Crystal, Space group, Theory, Remark, Result
Ga3PO7(11-20) (R3m)/La2SiO5(010) (P2_1/c) heterojunction, -, r2SCAN+rVV10 with HSE06 band edges, -, ΔE_v (Ga3PO7 relative to La2SiO5) -0.826 eV; ΔE_c (Ga3PO7 relative to La2SiO5) -1.60 eV
O solute in Cu at 550 K, -, r2SCAN, -, grain boundary segregation free energy -0.853 eV; strongest segregation energy -1.21 eV; solute relaxation volume 11.5 Å3
TiGa3(101) (I4/mmm)/SnO2(101) (P4_2/mnm) junction, -, r2SCAN+rVV10, -, shortest interatomic distance across the interface 1.82 Å; interface dipole Δ -1.07 eV
Bi2Te2Se(0001) (R-3m)/MoSe2(0001) (P6_3/mmc) junction, -, r2SCAN+rVV10, -, ideal work of separation 0.264 J/m2; shortest interatomic distance across the interface 3.66 Å; interface dipole Δ -0.0486 eV
Bi2O3(010) (P2_1/c)/Sb2Te3(0001) (R-3m) junction, -, r2SCAN+rVV10, -, ideal work of separation 0.271 J/m2; shortest interatomic distance across the interface 3.14 Å; interface dipole Δ -0.133 eV
PdSb2(110) (Pa-3)/In4Te3(010) (Pnnm) junction, -, r2SCAN+rVV10, this method failed a lab check: work of separation, ideal work of separation 0.627 J/m2
HfZrO4(001) (P2_1) [ferroelectric hafnia (100)] covered by Ta6S(10-1) (C2/c), -, r2SCAN+rVV10 with HSE06 band edges, this method failed a lab check: a barrier's change between two metals on one substrate, n-SBH 1.49 eV; p-SBH 4.23 eV
Zr6CoBi2, P-62m, r2SCAN, -, enthalpy of formation -0.40 eV atom⁻¹
"K2Pt(111) (Fm-3m)/Al2O3(0001) (R-3c) heterojunction, coincidence cell 2", -, r2SCAN+rVV10 with HSE06 band edges, -, ΔE_v (K2Pt relative to Al2O3) 2.09 eV; ΔE_c (K2Pt relative to Al2O3) -4.28 eV
BaZnF4(010) (Cmc2_1)/IrP3(110) (Im-3) junction, -, r2SCAN+rVV10, -, ideal work of separation 0.741 J/m2; shortest interatomic distance across the interface 2.21 Å; interface dipole Δ -1.00 eV
MoN(11-20) (P6_3mc)/ZrCl2(0001) (R3m) junction, -, r2SCAN+rVV10, -, shortest interatomic distance across the interface 2.80 Å; interface dipole Δ 0.562 eV
Pnma CaTiO3(001) on F-43m GaP(110), -, r2SCAN+rVV10 with HSE06 band edges, -, ΔE_v (CaTiO3 relative to GaP) -3.41 eV; ΔE_c (CaTiO3 relative to GaP) -1.70 eV
Sr3As4(110) (Fdd2)/Ba2CaWO6(001) (I4/m) junction, -, r2SCAN+rVV10, -, ideal work of separation 0.954 J/m2; shortest interatomic distance across the interface 2.43 Å; interface dipole Δ 0.858 eV
GaGeTe(0001) (R-3m)/SrO(100) (Fm-3m) heterojunction, -, r2SCAN+rVV10 with HSE06 band edges, -, ΔE_v (GaGeTe relative to SrO) 0.462 eV; ΔE_c (GaGeTe relative to SrO) -3.51 eV
Si3N4(10-10) (P6_3/m)/GdScO3(001) (Pnma) junction, -, r2SCAN+rVV10, -, ideal work of separation 2.37 J/m2; shortest interatomic distance across the interface 1.65 Å; interface dipole Δ 2.19 eV
Pnma SnS(100) on P63/mmc MoSe2(0001), -, r2SCAN+rVV10, -, ideal work of separation 0.409 J/m2; shortest interatomic distance across the interface 3.43 Å; interface dipole Δ -0.236 eV